Computed values

[a collision-limit estimate on ωB97M-V//PBE0-D3(BJ)] gas-phase reaction Ru(vtms)(CO)4 → Ru(CO)4 + SiMe3(vinyl), vtms: vinyltrimethylsilane (remark: not checked against measurements): log10 of an upper bound on the high-pressure rate constant in s⁻¹ at 200 °C = 5.9, log10 of an upper bound on the high-pressure rate constant in s⁻¹ at 300 °C = 8.4, log10 of an upper bound on the high-pressure rate constant in s⁻¹ at 400 °C = 10.1
[a collision-limit estimate on PBE0-D3(BJ)] gas-phase reaction InBr3(C2H4) → InBr3 + C2H4 (remark: not checked against measurements): log10 of an upper bound on the high-pressure rate constant in s⁻¹ at 200 °C = 11.4, log10 of an upper bound on the high-pressure rate constant in s⁻¹ at 300 °C = 12.3, log10 of an upper bound on the high-pressure rate constant in s⁻¹ at 400 °C = 13.0
[a collision-limit estimate on r2SCAN-D4//PBE0-D3(BJ)] gas-phase reaction Ni(C2Me2)(CO)3 → Ni(CO)3 + butyne, C2Me2: 2-butyne, butyne: 2-butyne (remark: not checked against measurements): log10 of an upper bound on the high-pressure rate constant in s⁻¹ at 200 °C = 9.2, log10 of an upper bound on the high-pressure rate constant in s⁻¹ at 300 °C = 10.7, log10 of an upper bound on the high-pressure rate constant in s⁻¹ at 400 °C = 11.7
[a collision-limit estimate on ωB97M-V//PBE0-D3(BJ)] the gas-phase reaction GeF2(OH)2 → GeF(OH)2 + F (remark: not checked against measurements): log10 of an upper bound on the high-pressure rate constant in s⁻¹ at 200 °C = -40.2, log10 of an upper bound on the high-pressure rate constant in s⁻¹ at 300 °C = -30.2, log10 of an upper bound on the high-pressure rate constant in s⁻¹ at 400 °C = -23.1
[a collision-limit estimate on PBE0-D3(BJ)] gas-phase reaction [YMe3]2 → 2 YMe3 (remark: not checked against measurements): log10 of an upper bound on the high-pressure rate constant in s⁻¹ at 200 °C = -5.0, log10 of an upper bound on the high-pressure rate constant in s⁻¹ at 300 °C = -0.8, log10 of an upper bound on the high-pressure rate constant in s⁻¹ at 400 °C = 2.2
[a collision-limit estimate on CCSD(T)//PBE0-D3(BJ)] the gas-phase reaction HfCp2(NH2)2 → HfCp2(NH2) + NH2 (remark: not checked against measurements): log10 of an upper bound on the high-pressure rate constant in s⁻¹ at 200 °C = -21.9, log10 of an upper bound on the high-pressure rate constant in s⁻¹ at 300 °C = -15.0, log10 of an upper bound on the high-pressure rate constant in s⁻¹ at 400 °C = -10.1
[a collision-limit estimate on CCSD(T)//PBE0-D3(BJ)] gas-phase reaction PbCl4 → PbCl3 + Cl (remark: not checked against measurements): log10 of an upper bound on the high-pressure rate constant in s⁻¹ at 200 °C = -9.5, log10 of an upper bound on the high-pressure rate constant in s⁻¹ at 300 °C = -4.8, log10 of an upper bound on the high-pressure rate constant in s⁻¹ at 400 °C = -1.5
[a collision-limit estimate on ωB97M(2)//PBE0-D3(BJ)] the gas-phase reaction HfF3(OH) → HfF3 + OH (remark: not checked against measurements): log10 of an upper bound on the high-pressure rate constant in s⁻¹ at 200 °C = -43.8, log10 of an upper bound on the high-pressure rate constant in s⁻¹ at 300 °C = -33.2, log10 of an upper bound on the high-pressure rate constant in s⁻¹ at 400 °C = -25.8